Q: What does r2SCAN+rVV10 give for the (11-1) surface of Cs2SiTe3 (C2/m)?
A: The ionisation energy is 4.19 eV.

Q: What does r2SCAN give for stannite CdAg2GeSe4?
A: The shear modulus G is 14 GPa and the tensile modulus is 39 GPa.

Q: What does r2SCAN give for Al4GeO8 (C2/m)?
A: The bulk modulus is 193 GPa.

Task: estimate the r2SCAN result for Al4Zn (R-3m, rhombohedral).
Answer: E_form 0.02 eV/atom

Task: estimate the r2SCAN result for Be4ZnMgN4 (P-3m1, trigonal).
Answer: shear modulus G 121 GPa and tensile modulus 304 GPa

Task: estimate the r2SCAN result for Ru2NbTi (Cmmm, orthorhombic).
Answer: formation energy ΔE_cp relative to the most competing phases 40 meV per atom and total density of states (TDOS) at E_F 0.80 per eV per atom

Task: estimate the r2SCAN result for a (3-1-21) slab of Nb6Zr (R-3, rhombohedral).
Answer: surface energy per unit area 2.04 J m⁻²

Task: estimate the at 0 K, r2SCAN result for CsB12N15 (P1, triclinic).
Answer: largest linear electro-optic coefficient at constant strain 4.79 pm/V, maximum clamped electro-optic figure of merit n³r 34.3 pm/V and maximum clamped n³r/ε (ε along the applied field) 5.10 pm/V

Q: What does Boltzmann equation in r2SCAN+rVV10 give for CsRbHfO3 (Pnma) (temperature: 300)?
A: The mean phonon thermal conductivity κ_ph at room temperature calculated using r2SCAN with van der Waals corrections is 1.55 W m-1 K-1, the lowest directional κ_L at room temperature (r2SCAN, phonon BTE) is 1.15 W m-1 K-1, the ratio of largest to smallest principal lattice thermal conductivity at room temperature from the phonon Boltzmann equation at the r²SCAN level is 2.00, the r2SCAN Boltzmann-equation mean phonon linewidth relative to frequency at room temperature is 3.42 % and the wave-like tunneling fraction of the lattice thermal conductivity at room temperature from the Boltzmann transport equation with r2SCAN is 14.38 %.

Q: What does HSE06 give for VOF (Pnma) (temperature: 300) (remark: without scattering by spins)?
A: The κ_L along the highest-κ_L direction (BTE, HSE06, 300 K) is 33.69 W m-1 K-1, the mean phonon thermal conductivity κ_ph at room temperature for isotopically pure material (Boltzmann transport, HSE06) is 20.37 W m-1 K-1, the κ_lat (a axis, 300 K, HSE06 BTE) is 14.11 W m-1 K-1, the HSE06-BTE κ_l ∥ b at room temperature is 13.25 W m-1 K-1 and the phonon thermal conductivity along c at room temperature from Boltzmann transport calculations with the HSE06 hybrid functional is 33.69 W m-1 K-1.

Task: estimate the r2SCAN result for ordered Hf0.5Ti0.5O2 (P2_1/c, monoclinic).
Answer: V/N 11.8 Å^3/atom

Q: What does HSE06 give for Ca4LiNaSb2O2 (P2/m, monoclinic)?
A: The HSE06 Fermi surface complexity factor for electrons is 1.7, the smallest principal electron effective mass (HSE06) is 0.17 m_e, the largest principal electron effective mass (HSE06) is 1.98 m_e, the HSE06 minimum direct CB1–CB2 splitting near the CBM is 0.38 eV, the assured N_v*K* for electrons (HSE06) is 1.7 and the assured electron DOS mass m_de calculated with the HSE06 hybrid functional is 0.47 m_e.

Task: estimate the HSE06 result for NaLaSn2(P2S6)2 (P1).
Answer: computed E_g^dir 3.12 eV and computed electronic band gap E_g with SOC included 2.89 eV

Q: What does r2SCAN give for InCuDy (P-62m, hexagonal)?
A: The E_form is -0.51 eV/atom.

Task: estimate the r2SCAN+rVV10 result for Sr3SnI2 (C2/m).
Answer: bulk modulus 21 GPa

Q: What does r2SCAN+D4 give for Hf3TeSe5 (P31m, trigonal)?
A: The low-frequency dielectric constant is 32.1.